DFT-LDA gives ReTe₂ in Pa-3, No. 205 (remark: doubtful: it includes the strain energy of another functional's geometry) an energy relative to the trigonal prismatic (2H) structure of -2.21 meV/atom. revTPSS gives 1T-WS₂ in P-3m1, No. 164 (remark: doubtful: it includes the strain energy of another functional's geometry) an energy relative to the trigonal prismatic (2H) structure of 314.9 meV/atom.